Crystal; Symmetry; System; Functional; Volume per atom [A^3/atom]
TiSi; Cmmm; +1% biaxial strain in the (010) plane; PBEsol; 14.2